Calculated properties

formula & symmetry & case & theory & result \\
\hline
LaPtSbO6 & P312 & +0.8% biaxial strain in the (0001) plane & r²SCAN & total energy per atom referenced to zero strain 1.445 meV atom⁻¹; mean biaxial stress (tension positive) 2.065 GPa \\
β-SrCN$_{2}$ & - & +1.8% shear deformation between [11-20] and [0001] & AM05 & total energy per atom referenced to zero strain 0.079 meV atom⁻¹; τ 0.082 GPa \\
L12 Pd3Sn & Pm-3m & +1.5% biaxial strain in the (111) plane & r²SCAN & total energy per atom referenced to zero strain 5.686 meV atom⁻¹; mean biaxial stress (tension positive) 3.644 GPa \\
TiGeO$_{4}$ & I-4m2, no. 119 & -2% isotropic strain within the (001) plane & SCAN+rVV10 & total energy per atom referenced to zero strain 11.17 meV atom⁻¹; mean biaxial stress (tension positive) -6.737 GPa \\